DFT results

Crystal	Space group	Method	Formation energy [eV/atom]
AlCdSbSe	R3m	r2SCAN+rVV10	-0.51